DFT results

1L MoS<sub>2</sub> with 2.9 O_S substitutions per nm², recoil ejection of MoO from the surface, kick along the outward normal to the group MoO as a whole with ligands that it shared with its neighbours, which has 4 Mo-S, 1 Mo-O and 2 O-Mo bonds to the surface and whose Mo lies 1.66 Å below the highest atom, 1.40 nm² cell at 0 K, one trajectory after a recoil of 19.29 eV, the departing fragment being the kicked atoms with any ligands that hung on them, less any that have broken away by r²SCAN molecular dynamics => E<sub>kin</sub>,n of the outgoing fragment at 9.31 fs 15.71 eV, E<sub>kin</sub>,n of the outgoing fragment at 20.25 fs 10.00 eV, E<sub>kin</sub>,n of the outgoing fragment at 32.72 fs 8.25 eV, E<sub>kin</sub>,n of the outgoing fragment at 46.12 fs 7.87 eV, E<sub>kin</sub>,n of the outgoing fragment at 60.26 fs 6.91 eV, E<sub>kin</sub>,n of the outgoing fragment at 75.11 fs 5.45 eV
clean Al(110) surface after addition of 17.8 Br/nm², recoil ejection of Br from the surface, kick along the outward normal to the Br atom, which has 1 Br-Al bond to the surface and is outermost, 0.90 nm² cell at 0 K, one trajectory after a recoil of 5.424 eV, the departing fragment being the kicked atoms with any ligands that hung on them, less any that have broken away by r²SCAN molecular dynamics => E<sub>kin</sub>,n of the outgoing fragment at 168.86 fs 1.23 eV, E<sub>kin</sub>,n of the outgoing fragment at 200.03 fs 0.49 eV, E<sub>kin</sub>,n of the outgoing fragment at 261.52 fs 1.07 eV, E<sub>kin</sub>,n of the outgoing fragment at 292.68 fs 0.71 eV
fluorinated α-Al2O3(0001), with 15.3 bridging F per nm², then modified (O replaced by 2 F: 4.4 per nm²), recoil ejection of AlF from the surface, kick along the outward normal to the group AlF as a whole with ligands that it shared with its neighbours, which has 5 Al-F and 1 F-Al bonds to the surface and whose Al lies 1.17 Å below the highest atom, 1.37 nm² cell at 0 K, one trajectory after a recoil of 10.09 eV, the departing fragment being the kicked atoms with any ligands that hung on them, less any that have broken away by r²SCAN molecular dynamics => E<sub>kin</sub>,n of the outgoing fragment at 8.42 fs 8.01 eV, E<sub>kin</sub>,n of the outgoing fragment at 18.11 fs 5.46 eV, E<sub>kin</sub>,n of the outgoing fragment at 28.96 fs 3.75 eV, E<sub>kin</sub>,n of the outgoing fragment at 44.21 fs 2.08 eV, E<sub>kin</sub>,n of the outgoing fragment at 62.19 fs 1.86 eV, E<sub>kin</sub>,n of the outgoing fragment at 80.76 fs 1.08 eV
monoclinic-phase HfO<sub>2</sub> (-111), bare prior to replacing O with 2 F (0.8 per square nanometre), recoil ejection of HfF from the surface, kick along the outward normal to the group HfF as a whole with ligands that it shared with its neighbours, which has 6 Hf-O and 2 F-Hf bonds to the surface and whose Hf lies 1.59 Å below the highest atom, 1.31 nm² cell at 0 K, one trajectory after a recoil of 22.75 eV, the departing fragment being the kicked atoms with any ligands that hung on them, less any that have broken away by r²SCAN molecular dynamics (remark: may be off, as the trajectory didn't conserve energy well) => E<sub>kin</sub>,n of the outgoing fragment at 101.75 fs 4.76 eV, E<sub>kin</sub>,n of the outgoing fragment at 127.65 fs 3.44 eV, E<sub>kin</sub>,n of the outgoing fragment at 153.57 fs 3.54 eV, E<sub>kin</sub>,n of the outgoing fragment at 183.97 fs 2.58 eV, E<sub>kin</sub>,n of the outgoing fragment at 218.18 fs 1.74 eV, E<sub>kin</sub>,n of the outgoing fragment at 256.99 fs 1.73 eV